First-principles data

baddeleyite (zirconium dioxide), (001)-plane biaxial strain: +2%, cell clamped out of plane
functional: PBEsol
strain energy per atom: 14.09 meV atom⁻¹
mean biaxial stress (tension positive): 9.402 GPa

Cr2 Fe10 Tm1 [Immm]
functional: PBE
formation energy from the elements: -0.01 eV per atom

Ag1 Hg1 Mg1 Sn1 [F-43m]
functional: PBE
calculated E_gap: 0.00 eV

WMoS2Se2 [Pm], -1.5% biaxial strain in the (001) plane
functional: GFN1-xTB (tight binding)
remark: doubtful: it relaxed to a cell whose proportions differ from the given one's by over 8%
lowest Γ-point phonon frequency excluding acoustic modes (imaginary reported as negative): 107.0 cm^-1